Computed values

ZrO2 (P42/nmc), Re on Zr's site by r2SCAN => minimum Re–O interatomic distance in charge state -1 2.09 Å, Re displacement from the ideal lattice site, charge state -1 0.00 Å